1. tetragonal Zr2PdSb3 (P-4m2): PBEsol+DMFT maximum dynamically screened moment of a d shell in the paramagnetic state 0.013 μ_B, maximum equal-time d-shell moment 0.752 μ_B, effective mass enhancement 1.007
2. triclinic BeCdZn4S2TeSe3 (P1): r2SCAN enthalpy of formation -0.81 eV atom⁻¹